Simulation summary

Crystal  Symmetry  Method  V/N [Å^3/atom]
W2AlInO8  Cm  PBEsol  11